| compound | symmetry | case | theory | remark | result |
|---|---|---|---|---|---|
| tetragonal PbTiO3 | P4mm | Si on Pb's site, with the pure elements as reservoirs | r2SCAN with HSE06 band edges | not checked against measurements | formation energy with Fermi level in mid gap -1.36 eV; most stable charge with Fermi level in mid gap 2 e |
| substitutional fluorine impurity (F_O) in amorphous InGaZnO4 | - | oxygen site, original nearest neighbors: Zn 1.97 Å, In 2.06 Å, In 2.20 Å, In 2.21 Å | hybrid DFT (HSE06) | a learned potential made the glass; not checked against measurements; one site in one model | reaction energy of filling the O vacancy (negative if favourable) (from ½F2, charge 0 when empty and +1 when filled, Fermi level at the conduction band minimum) -3.48 eV; reaction energy of filling the O vacancy (negative if favourable) (from ½F2, charge +2 when empty and +1 when filled, Fermi level at the conduction band minimum) -3.94 eV |
| RhSi (rhodium silicide) | Pnma | randomly located silicon vacancy defects (V_Si), c = 3.0/100 per lattice site, or 6% relative to Si sites only, static ions, directional average | LDA + Kubo-Greenwood on PBEsol geometries | not checked against measurements; may be somewhat high, as the method gives the perfect crystal a resistivity too; the host has few or slow carriers, so it may be off severalfold | residual resistivity 152 μΩ cm; residual resistivity per defect concentration 51 μΩ cm per % of sites |
| a-SiO2 surface at a coverage of 4.1 Si-CH3 nm⁻² | - | etch step (*O)3Si(CH3) + HF(g) + H2O(g) → (*O)2SiF(CH3) + *OH + H2O(g) (HF breaking the Si-O back bond, with H2O as the proton's relay), four-coordinate Si site, Si-O = 1.61/1.64/1.66 Å and Si-C = 1.84 Å in the initial state, 1.66 Å bond dissociates, 1.45 nm² periodic cell | HSE06-D3(BJ)//r2SCAN+rVV10 with a ωB97M-V cluster correction | not checked against measurements; may include the release of crowding strain; one patch of a glass that a learned potential made; one site of one small amorphous model | reaction energy (from the separated reactants to the separated products) -1.56 eV; reaction energy (from the separated reactants to the adsorbed products, before desorption) -2.19 eV |
| In-Ga-Zn oxide (amorphous, 4:2:3 metal atomic ratio) | - | Zn atom (bonded to 4 O; 3.39 Å from the defect) at an O vacancy holding one H (charge -1; as H on metal; the missing O was bonded to 1 In, 1 Ga and 1 Zn; nearest metals Zn at 1.8 Å, In at 1.8 Å, In at 2.8 Å, In at 2.9 Å and Ga at 3.1 Å) | DFT (r2SCAN) | not checked against measurements; a learned potential made the glass; metals trap two of the electrons, and in HSE06 such forms are almost never as stable as charge +1; without the cell's charged background, about 0.2 eV higher per unit of positive charge; with the core hole its sign may differ | initial-state Zn 1s binding-energy shift (relative to its element's mean in the defect-free film) -0.18 eV; initial-state Zn 1s binding-energy shift (relative to the same atom without the defect) -0.13 eV |
| single gas-phase pair of neutral C and W atoms | - | zero of energy at infinitely separated atoms, lowest electronic state obtained | scalar-relativistic ωB97M-V | not checked against measurements; lacks spin-orbit coupling, which matters here | interaction energy (0.8 Å apart) 122.9 eV; interaction energy (0.9 Å apart) 69.95 eV; interaction energy (1 Å apart) 38.81 eV; interaction energy (1.1 Å apart) 20.28 eV; interaction energy (1.2 Å apart) 9.027 eV; interaction energy (1.3 Å apart) 2.214 eV |
| amorphous ZrO2 layer between (001)-oriented TiN electrodes with an additional 5.2 oxygen atoms per square nanometre | - | O atom (bonded to 2 Ti at 1.92 to 2.09 Å and 1 Zr at 2.03 Å; 2.5 Å from the defect's centre; 1.8 Å into the amorphous ZrO2 from the electrode's outer plane) at interstitial O (1.7 Å into the amorphous ZrO2 from the electrode's outer plane) in a stack | LAK ΔSCF on r2SCAN geometries | atoms' shifts narrowly missed their lab check; one small model of the interface; includes a wider rearrangement of the stack; atoms move off their sites | core-level O 1s binding-energy shift (relative to the same atom without the defect) -0.56 eV |
| hydroxylated (-111)-oriented monoclinic HfO2 surface with 2.3 × 10¹⁴ terminal and 2.3 × 10¹⁴ bridging OH per cm² | - | band of the O-H stretch of hydrogen-bonded OH bonded to two Hf (2 modes per cell) at the reacting site before the step O-H* + HfBr4 → O-HfBr3* + HBr, supercell cross-section 1.3 nm² | DFT (PBEsol) | not checked against measurements | infrared intensity (per cell, field normal to the surface) 91 km/mol |
| single gas-phase pair of neutral B and S atoms | - | zero of energy at infinitely separated atoms, lowest electronic state obtained | scalar-relativistic LDA | not checked against measurements | interaction energy (0.07 Å apart) 10358.1 eV; interaction energy (0.1 Å apart) 6149.2 eV; interaction energy (0.125 Å apart) 4326.2 eV; interaction energy (0.15 Å apart) 3204.2 eV; interaction energy (0.2 Å apart) 1952.1 eV; interaction energy (0.25 Å apart) 1285.7 eV |
| La4MgIr | F-43m | DFT-r2SCAN optimised crystal structure | LAK | - | product ρλ of resistivity and mean free path (constant mean free path) 44.1 ×10⁻¹⁶ Ω m² |
| Ru2Al3 | I4/mmm | Cl on Al's site, the 2a Al site | PBEsol + defect scattering theory | not checked against measurements | residual resistivity in the dilute limit (averaged over directions) 33.4 μΩ cm per at.% |
| gas-phase silylation reaction TaI5 + SiH2Cl2 → Ta(SiHCl2)I4 + HI | - | - | PW6B95-D3(BJ)//ωB97X-D3(BJ) | not checked against measurements | activation enthalpy at 298 K (from separated reactants, singlet path) 87.0 kJ/mol |
| dissociative electron attachment to gas-phase TiCl2Br2 yielding Br⁻ and TiCl2Br | - | - | r2SCAN-D4//ωB97X-D3(BJ) | not checked against measurements | thermochemical threshold energy at 0 K 0.19 eV |
| gas-phase reaction Al(N(CH3)2)2(hfac) → Al(N(CH3)2)2 + hfac | - | hfac: hexafluoroacetylacetonate | r2SCAN-D4//PBE0-D3(BJ) | not checked against measurements | reaction enthalpy at 298 K 559.3 kJ/mol |
| amorphous Si3N4 with surface densities of 4.3 NH2 and 4.3 NH per nm² | - | reaction N-[C6H12BO2]* + MoCl5 → N-MoCl4* + [C6H12BO2]Cl at a full inhibitor layer of pinacolborane (bound by HBpin + H* → BC6H12O2* + H2; 1.7 per nm²), less one molecule per cell,, simulation cell cross-section 1.16 nm² | rev-vdW-DF2//r2SCAN+rVV10 | not checked against measurements; its edge-sharing tetrahedra may be unusually reactive; one patch of a glass that a learned potential made; the slab has a lower form | transition-state energy (relative to the separated reactants) 1.67 eV; activation barrier (from the adsorbed state) 3.13 eV; reaction energy (from the separated reactants to the adsorbed products) -0.97 eV; reaction energy (from the separated reactants to the separated products) -0.58 eV |
| otherwise H-passivated Ge(001)-2×1 surface | - | reaction Cl* + H* → HCl(g) (recombinative desorption) at neighbouring atoms of two dimers in one row (Ge-Cl and Ge-H), periodic surface cell, 2.56 nm² | r2SCAN+rVV10 | this method missed its lab check on barriers; no saddle was found | activation barrier 2.36 eV |
| non-crystalline In-Zn oxide of metal composition In:Zn = 1:1 | - | Zn atom (bonded to 3 O; to 4 O without the defect; 1.59 Å from the defect) at an O vacancy (charge 0; the missing O was bonded to 2 In and 2 Zn; nearest metals Zn at 1.6 Å, In at 2.0 Å, Zn at 2.1 Å, In at 2.3 Å and Zn at 3.4 Å) | HSE06 on r2SCAN geometries | such values missed their lab check; a learned potential made the glass; it may ionize in a larger cell | quadrupole coupling C_Q of ⁶⁷Zn 20.5 MHz |
| O diffusion along the coincidence interface of Mo(110) with Ta-terminated WC-type TaN(0001) | - | periodic interface cell with 15:14 surface cells, 0.4° between the lattices, TaN strain 1.4% × -0.7% | RPBE | the same calculation in r2SCAN missed its lab check; an idealized interface | segregation energy from its most stable site in bulk Mo (negative if bound) -2.33 eV |
| scission of surface-bound Al(CH3)3Cl into surface-bound Al(CH3)2Cl and CH3 on the Al/Rh termination of RhAl(110) | - | - | r2SCAN+rVV10//rev-vdW-DF2 | the same calculation in rev-vdW-DF2 missed its lab check; a pose with a barely broken bond is lower | activation barrier from the adsorbed reactant 0.19 eV |
| the gas-phase reaction MoOF4 + HOSiH2OSiH2OH → MoO(OSiH2OSiH2OH)F3 + HF | - | second reactant: a molecular model of a pair of neighbouring silanols; surface modeled: silica | ωB97M-V//ωB97X-D3(BJ) | not checked against measurements; a proton relay through the neighboring OH wasn't searched, and can be far lower | activation enthalpy at 298 K (from separated reactants, singlet path) -1.1 kJ/mol |
| adsorbed F atom on the bare (0001) surface of titanium | - | adsorbate loading of 0.84 per nm² | rev-vdW-DF2 | the same calculation in r2SCAN+rVV10 missed its lab check; the program warned about an electronic state | adsorption energy (negative if bound) -6.75 eV; adsorption energy (against half a free F2 molecule) -5.57 eV |
| OH-terminated α-Al2O3(0001) with a bridging-OH coverage of 15.3 per nm² | - | reaction O-H* + SiHCl3 → O-SiHCl2* + HCl (first ligand exchange), periodic surface cell, 1.37 nm² | r2SCAN+rVV10 | not checked against measurements | adsorption energy before reaction (negative if bound) -0.45 eV; reaction energy (from the separated reactants to the separated products) -0.26 eV; reaction energy (from the separated reactants to the separated products, at the best site found) -0.51 eV |
| CO2* on Si-terminated t-WSi2(112) | - | - | rev-vdW-DF2 | - | zero-point energy change on adsorption 0.01 eV; net Bader charge on the adsorbate -1.48 e; work function change on adsorption (one adsorbate per 1.24 nm²) 0.23 eV; highest harmonic wavenumber of the adsorbate 1289 cm-1 |
| the gas-phase dissociation Hf(vinyl)4⁺ (rearranged) → Hf(vinyl)3⁺ + C2H3 | - | - | ωB97M-V//ωB97X-D3(BJ) | not checked against measurements | dissociation energy at 0 K 3.74 eV |
| gas-phase reaction TeMe(NMe2) → TeMe + NMe2 | - | - | ωB97M(2)//PBE0-D3(BJ) | not checked against measurements; spin-orbit coupling is treated only roughly | bond dissociation enthalpy at 298 K 179.1 kJ/mol |
| otherwise H-covered Si(001)-2×1 | - | band of the wag of SiH2 bonded to two Si (mixed with the twist of SiH2 bonded to two Si; one mode per cell) at the reacting site after the step Si2H6(g) → Si2H5* + H* (at the two atoms of one dimer (bare Si and bare Si)), 2.4 nm² cell | r2SCAN+rVV10 | the product may have lower forms | share of the named motion in the band 63 % |
| gas-phase reaction Ga(iPr-amd)3 → Ga(iPr-amd)2 + iPr-amd | - | iPr-amd: N,N'-diisopropylacetamidinato | ωB97M-V//PBE0-D3(BJ) | not checked against measurements | bond dissociation enthalpy at 298 K 369.2 kJ/mol; Gibbs energy of reaction at 298 K and 1 bar 294 kJ/mol; Gibbs energy of reaction at 500 K and 1 bar 244 kJ/mol; Gibbs energy of reaction at 700 K and 1 bar 194 kJ/mol |
| aqueous [Ga(C4H3O6)(H2O)3] | - | octahedral, singlet, ligand bound by 1 alcohol O and 2 carboxyl O, protonated at alcohol O; ligand, in any protonation state: L-tartrate | B3LYP-D4/C-PCM with no outer waters | - | highest harmonic wavenumber 3801 cm-1 |
| one chlorine atom introduced into the amorphous Ti42Si8N50 structure | - | in one cell, at the highest saddle of the easiest endless path, with nearby atoms Si 2.08, Ti 2.35, Ti 2.67, Ti 2.73 Å away | DFT (r2SCAN) | a learned potential made the glass; no mode is imaginary here, as the unstable one also moves the host | vibrational frequency of Cl in the fixed host (lowest of three modes) 185 cm⁻¹; vibrational frequency of Cl in the fixed host (middle of three modes) 311 cm⁻¹; vibrational frequency of Cl in the fixed host (highest of three modes) 385 cm⁻¹ |
| gas-phase dissociation SiMe3Cl → SiMe3 + Cl | - | - | B2GP-PLYP-D3(BJ)//ωB97X-D3(BJ) | not checked against measurements | bond dissociation energy at 0 K 4.99 eV |
| wurtzite GaN with Mg on 8.33% of the cation sites and Zr on 8.33% of the cation sites | - | (0001) film at -2% biaxial strain, one quasi-random Ga40Mg4Zr4N48 cell | DFT (LDA) | not checked against measurements | electromechanical coupling kt² 2.5 % |
| a bilayer of WSSe (S-W-Se from the bottom) on WSe2 midway between AbA BcB and AbA CaC stacking | - | sites lettered from the bottom, anions in capitals, strained to a common lattice | rev-vdW-DF2 in Quantum ESPRESSO on VASP's geometries | not checked against measurements; sensitive to the choice of valence shells | energy relative to AbA BcB stacking 18.18 meV per unit cell |